First-principles data

With r2SCAN, we obtain for W3C2 (space group Pnma) an energy of formation of 0.12 eV per atom. With r²SCAN+U, we obtain for GeNiO5Ru (space group No. 139) a net moment of 0.00 μB per atom. With r²SCAN+rVV10, we obtain for GaMoSbSe5 (space group No. 1) a volume of 24.7 Å³ per atom. Calculations on OSrTi (space group No. 38) with r2SCAN yield a net moment of 0.02 μB per atom. With r²SCAN+rVV10, we obtain for TlZr3F13 (space group P-3m1) a shear modulus of 28 GPa and a Young's modulus of 70 GPa. Calculations on the (110) surface plane of BiMnO3 (space group No. 9) with r²SCAN+rVV10 yield a surface energy of 0.70 J/m². Calculations on GeS2 (space group No. 88) with HSE06 yield a theoretical band gap of 3.98 eV. In the lab, GeS2 (amorphous) shows an optical gap of 3.07 eV. Calculations on LaYNi2Te5 (space group P1) with r²SCAN+rVV10 yield a volume of 26.5 Å³ per atom.